Computed values

hexagonal Gd₂O₂S, temp. 600 K by r2SCAN → κL 6.6 W m⁻¹ K⁻¹, isotopically pure lattice thermal conductivity 6.6 W m⁻¹ K⁻¹, polycrystalline lattice thermal conductivity (100 nm grain size) 4.5 W m⁻¹ K⁻¹, phonon thermal diffusivity Dph 2.8 mm²/s, isochoric heat capacity per unit volume 2.32 MJ/(m³ K), anharmonic linewidth/frequency (heat-capacity-weighted, %) 2.7
F2 Mn2 O1 Se2 Sr2 (I4/mmm, No. 139), temp. 300 K by r2SCAN → cutoff frequency for 50% of the phonon heat transport 68 cm⁻¹, cutoff frequency for 90% of the phonon heat transport 239 cm⁻¹
Ag1 Sn1 Y1 (P6₃mc, No. 186) by r2SCAN → plasma energy ħω_p along a 2.0 eV, plasma energy along the c axis 1.2 eV
PdGaTeO6 (C2/c) by r2SCAN → mean vibrational wavenumber of the Pd sublattice 201 cm⁻¹, mean vibrational wavenumber of the Ga sublattice 234 cm⁻¹, mean vibrational wavenumber of the Te sublattice 250 cm⁻¹, mean vibrational wavenumber of the O sublattice 474 cm⁻¹